Computed values

Within r2SCAN+rVV10 with HSE06 band edges, a Sn (100)/quartz-type SiO₂ (0001) stack is found to have a φ_Bn of 2.01 eV. hexagonal close-packed Y was studied in DFT-r2SCAN, where its compression modulus equals 41 GPa. As measured, it has a bulk modulus of 41.2 GPa (298 K). the HfW–a-HfO₂ interface was studied in DFT-r2SCAN (remark: a learned potential made the glass; this method failed a lab check: effective work function on HfO₂), where its gate electrode EWF equals 3.49 eV. F-43m BP(110) on Pnma SrSnO3(001) was studied in r2SCAN+rVV10 with HSE06 band edges, where its valence band offset ΔE_v (positive if lower in SrSnO₃) equals 3.11 eV and its conduction band offset ΔE_c (positive if lower in SrSnO₃) equals 1.49 eV. Fm-3m K2O(111) on F-43m GaAs(110) was studied in r2SCAN+rVV10 with HSE06 band edges, where its valence band offset ΔE_v (positive if lower in GaAs) equals 0.469 eV and its conduction band offset ΔE_c (positive if lower in GaAs) equals 2.38 eV. Within r2SCAN with HSE06 band edges, the PtRu–a-SiO₂ interface (remark: a learned potential made the glass; doubtful) is found to have a φ_Bp of 4.31 eV. a ZrS₃ (001) [P2₁/m]/ZrS₂ (0001) [P-3m1] stack was studied in r2SCAN+rVV10, where its work per unit area to separate the interface into two free surfaces equals 0.256 J m⁻², its shortest interatomic distance across the interface equals 3.38 Å and its dipole-induced potential shift at the interface equals -0.103 eV. Within r2SCAN+rVV10, a CoB (210) [Pnma]/Cu (100) [Fm-3m] stack, fit 3 is found to have a work per unit area to separate the interface into two free surfaces of 3.39 J m⁻², a shortest interatomic distance across the interface of 2.00 Å and a Φ(CoB) − Φ(Cu) of 0.849 eV. Within r2SCAN+rVV10 with HSE06 band edges, BaTiO₃ (11-20) [R3m] with a Cr₂AlC (10-10) [P6₃/mmc] overlayer (remark: this method failed a lab check: a barrier's change between two metals on one substrate) is found to have a φ_Bn of 0.225 eV and a φ_Bp of 3.44 eV. Within r2SCAN+rVV10, a RbCaF₃ (100) [Pm-3m]/Lu₂O₃ (100) [Ia-3] stack is found to have a work per unit area to separate the interface into two free surfaces of 1.72 J m⁻², a shortest interatomic distance across the interface of 2.11 Å and a dipole-induced potential shift at the interface of -1.02 eV. Within r2SCAN+rVV10 with HSE06 band edges, SnS2 on PtSe2 (remark: this method failed a lab check: barrier for holes) is found to have a valence band offset ΔE_v (positive if lower in SnS₂) of 1.53 eV. YCu₂Al₅ (Immm) was studied in DFT-r2SCAN, where its mass density equals 4.37 g/cc, its E_hull (compound itself excluded from the hull) equals 12 meV/atom, its atomisation energy per atom equals 4.11 eV per atom and its total DOS at the Fermi energy equals 0.27 per eV per atom. Within r2SCAN+rVV10, a TbN (100) [Fm-3m]/BiVO₄ (010) [C2/c] stack is found to have a work per unit area to separate the interface into two free surfaces of 1.23 J m⁻², a shortest interatomic distance across the interface of 2.37 Å and a dipole-induced potential shift at the interface of -1.11 eV. a Fe (110)/TiO2-ended BaTiO₃ (001) stack was studied in r2SCAN+rVV10, where its interfacial separation equals 1.95 Å. Within r2SCAN+rVV10, a CuPN₂ (101) [I-42d]/GeO₂ (100) [P4₂/mnm] stack is found to have a work per unit area to separate the interface into two free surfaces of 1.16 J m⁻², a shortest interatomic distance across the interface of 1.87 Å and a dipole-induced potential shift at the interface of -1.37 eV. a LiI (100) [Fm-3m]/MoSe₂ (0001) [P6₃/mmc] stack was studied in r2SCAN+rVV10 with HSE06 band edges, where its valence band offset ΔE_v (positive if lower in MoSe₂) equals -0.843 eV and its conduction band offset ΔE_c (positive if lower in MoSe₂) equals 2.72 eV.